compound; symmetry; case; experiment; theory; remark; result
Ba2S3; I41md; uniaxially strained by +4.5% along [001]; -; GGA-PBEsol; -; "lowest optical phonon at the zone centre (negative if imaginary) 33.08 cm⁻¹; mean electronic relative permittivity 5.622; long-wavelength refractive index (mean over directions) 2.371"
Zr3Hg; Pm-3n; -; -; GGA-PBEsol; -; energy of formation -0.27 eV/atom
SnGeO4; Cmmm; +1.2% uniaxial strain along [010]; -; GGA-PBEsol; -; "energy relative to the unstrained cell 1.754 meV/atom; uniaxial stress, positive in tension 4.589 GPa"
ordered SnS0.5Se0.5; Amm2; -; -; DFT-LDA; doubtful: the k-points may have missed a band edge, or a crossing of bands; calculated band gap 0.20 eV
CaIn2; P63/mmc; -; -; GGA-PBEsol; -; density of states within about 0.2 eV of the Fermi level 0.169 states/eV per atom
YNbO4 (yttrium niobate); P-4m2; -; YNbO4 (C2/c): density 5.52 g/cm³; GGA-PBEsol; -; "density 6.037 g/cm³; mean distance to the nearest neighbour 2.088 Å; lattice constant a 3.555 Å; lattice constant c 5.349 Å; mean distance from the Y site to its 4 nearest neighbours 2.164 Å"
Sn5Si3; P-43m; -; -; PET-OMat-S (machine-learned potential); -; bulk modulus 46 GPa
MnZnAl4Te8; C2; (001) plane strained biaxially by -0.5%; -; MACE-MPA-0 (machine-learned potential); -; volume 31.8 Å³/atom
C15 TaV2; Fd-3m; -; -; GGA-PBE; -; density of states within about 0.2 eV of the Fermi level 1.349 states/eV per atom
TaIrSi; Pnma; -; -; GGA-PBE; -; density of states within about 0.4 eV of the Fermi level 0.312 states/eV per atom
LaCuOSe; P4/nmm; +3% biaxial strain in the (001) plane, other dimensions held; unstrained LaCuOSe (ZrCuSiAs type, P4/nmm): band gap 2.8 eV; HSE03; -; calculated band gap 2.44 eV
cubic BaZrO3; Pm-3m; +0.75% shear strain between [001] and [110]; -; GGA-PBE; -; "energy relative to the unstrained cell 0.162 meV/atom; shear stress 0.649 GPa"